DFT results

Within HSE06, a vanadium atom occupying a Si lattice site next to a Si vacancy in 4H-silicon carbide (first defect on the hexagonal (h) and second on the cubic (k) Si site, net magnetic moment 2 μB when the charge is -1 and 1 μB when it is -2) (remark: the spin is unsure) is found to have a mass-weighted displacement ΔQ between charge states -1 and -2 of 1.23 amu^½ Å and a maximum atomic displacement between charge states -1 and -2 of 0.11 Å.

A Bi atom occupying a Si lattice site in tantalum disilicide (space group P6₂22, #180) (Δμ_i ≤ 0 and vacancy E_f ≥ 0 as the only bounds on the rich limits, no limits from other compounds) was studied in optB86b-vdW on r²SCAN geometries (remark: not checked against measurements), where its Bi impurity formation energy in the Ta-rich limit, referenced to bulk Bi equals 2.60 eV and its Bi impurity formation energy in the Si-rich limit, referenced to bulk Bi equals 3.28 eV.

Within optB88-vdW on rev-vdW-DF2 geometries, an ordered monolayer of the amine C4H11N (R-NH2 → RNH2*, R = butyl) on bare AlN(10-10) (remark: not checked against measurements; a small difference, which magnifies errors; at one density or more, protons moved, so the layer isn't quite the equation's product) is found to have a ΔE per added molecule (2.59 → 3.24 molecules/nm², ΔE < 0 favorable) of -2.5 eV and a ΔE per added molecule (3.24 → 4.32 molecules/nm², ΔE < 0 favorable) of -2.7 eV.

one Zn atom on free-standing monolayer 1T-TiS2 with one S vacancy in the upper face (where it lands from above) was studied in r²SCAN+rVV10 (remark: this method missed its lab check), where its z coordinate relative to the sheet's mid-plane equals 1.70 Å.

Within HSE06, an Ir atom occupying an In lattice site in zinc-blende indium(III) phosphide (lowest formation energy configuration for each q) (remark: the spin is unsure) is found to have an acceptor ionization energy (0/−1) of 1.03 eV, a pressure derivative of the (0/-1) level position above the valence-band maximum of 8 meV/GPa and a pressure coefficient of the (0/-1) transition level relative to the conduction band, as depth below the CBM of 81 meV/GPa.

Within r²SCAN+rVV10//rev-vdW-DF2, the reaction CH3CH2OH* → CH3CHOH* + H* on Rh(111) precovered with 1.3 hfac per nm² (1.57 nm² cell, hfac: hexafluoroacetylacetonate) (remark: the same calculation in rev-vdW-DF2 missed its lab check on clean surfaces' barriers; the slab's lower magnetic state isn't used) is found to have an activation energy (E_a) relative to the adsorbed reactant state of 0.81 eV and an activation energy of the reverse reaction from the separately adsorbed products of 0.83 eV.

Cleavage along a (0001) plane doped with Ga at Ru sites in ruthenium metal (space group P6₃/mmc, #194) (3.95 Ga atoms/nm² (1 per 4 primitive surface cells), charge-neutral supercell, cleaved between atomic layers 2.13 Å apart) was studied in r2SCAN (remark: r2SCAN probably overstates the clean faces' magnetism), where its decohesion stress at 2.2 Å opening without atomic relaxation equals 6.44 GPa.

the second transition state in the aqueous cleavage of the Si-Si bond of SiF3-Si(SiH3)(GeH3)2 (a cluster model of SiGe) by F⁻ (3 further explicit waters, etchant at 1 mol/L, associative path; at this point: Si-O forms) was studied in B3LYP-D4/C-PCM, where its Si(central)–Si(leaving) bond length equals 2.360 Å, its imaginary frequency (absolute value) equals 76 cm^-1, its length of the forming Si–O bond equals 2.655 Å and its angle θ between the incipient bond and the bond to the leaving group (LG) equals 77 deg.

Within r²SCAN+rVV10, initially bare amorphous InGaZnO4, after adsorbing 7.7 HBr per nm² (1.16 nm² cell) (remark: a rebuilt layer, which a real surface needn't reach; one patch of a glass that a learned potential made) is found to have a mean Bader charge of lifted surface In bonded to 2 Br from the added atoms, before modification of 1.84 e, an average Bader charge after modification on lifted surface In bonded to 2 added Br of 1.75 e, an average length of the intact In–O back bonds before surface modification (lifted surface In bonded to 2 added Br) of 2.001 Å and a mean d(In–O) of intact back bonds after modification (lifted surface In bearing 2 added Br) of 2.206 Å.

The band of the bend of OH bonded to Si (mixed with the motion of the slab's own bonds; the higher in wavenumber of 2 such; one mode per cell) at the reacting site before the step O-H* + SiH2I2 → O-SiH2I* + HI on amorphous SiO₂ with 4.1 OH/nm² (lateral cell size 1.5 nm²) was studied in PBEsol (remark: not checked against measurements; one small patch, and a learned potential made the glass; less sure, as it couples to atoms that were held; rough, from few k-points), where its IR intensity per cell summed over both in-plane directions equals 280 km/mol.

A Si atom (in Cl5Si2; bonded to 3 Cl and Si) of the adsorbed product of the step O-H* + Si2Cl6 → O-Si(SiCl3)Cl2* + HCl (SiCl3 = trichlorosilyl) on GaN(0001), with OH on three in four of the top Ga atoms and H2O on the rest (coverage 0.95 per nm²) was studied in r²SCAN+rVV10 (remark: the slab has an unscreened polarization field; the surface is metastable, as it has a lower form; the product may have lower forms), where its minimum bond distance r_min(Si–Cl) equals 2.04 Å, its length of the longest silicon–chlorine bond equals 2.05 Å, its bond length d(Si-Si) equals 2.35 Å and its vertical offset Δz from the highest non-H atom of the pre-adsorption surface equals 2.9 Å.

aqueous Si-O scission with H₃PO₄ as the etching species (SiF₃-OSi(OH)₃ cluster for SiO₂) (extra explicit waters: 2, etchant: 1 M, mechanism: associative) was studied in LC-ωPBE-D3(BJ)/SMD//B3LYP-D4 (remark: this method missed its lab check; the vibrations don't confirm a saddle), where its free energy of the Si–O bond-breaking transition state TS4 relative to the isolated reactants at 25 °C equals 40.5 kJ mol⁻¹.